Calculated properties

## AlI3 on the Al/Cu-terminated (101) facet of the θ phase of CuAl2
rev-vdW-DF2 results
shortest Al–Cu bond length between adsorbate and surface: 2.34 angstrom
shortest bond from adsorbate Al to surface Al: 3.10 angstrom
shortest I–Al bond length between adsorbate and surface: 2.70 angstrom
length of the longest Al-I bond within the adsorbed species: 2.85 angstrom

## Al(CH3CH(CH2)CH3)Cp adsorbed on Al/Cu-terminated η2-CuAl(001) (axes b < c < a)
rev-vdW-DF2 results
shortest Al–Cu bond length between adsorbate and surface: 2.33 angstrom
shortest bond from adsorbate Al to surface Al: 3.09 angstrom
shortest C–Al bond length between adsorbate and surface: 2.34 angstrom
length of the longest Al-C bond within the adsorbed species: 2.31 angstrom
maximum C-C bond length within the adsorbate: 1.53 angstrom